Crystal & Symmetry & Case & Theory & Remark & CBM effective mass [m_e] \\
\hline
AgSbS16F6 & C2/c & at 2 GPa & HSE06+D3(BJ) & doubtful & 1.46 \\
YSc4GaN6 & P2/m & +3% uniaxial strain along [100] & PBEsol & doubtful: the gap is so narrow that the bands may be inverted & 0.18 \\
α-O & C2/m & -3% equibiaxial strain in (100) & HSE06+D3(BJ) & - & 1.85 \\
ordered AlAs$_{0.8}$Sb$_{0.2}$ & I-4 & - & LDA & doubtful & 0.32 \\
Li5NI2 & Immm & - & LAK & doubtful & 0.35 \\
HfV2WO10 & P4 & - & r2SCAN & doubtful & 1.06 \\
SnF$_{4}$ & C2/c & - & HISS & - & 0.56 \\
Sr$_{9}$Te$_{2}$SeC$_{9}$ & P-62m & - & rSCAN & - & 1.24 \\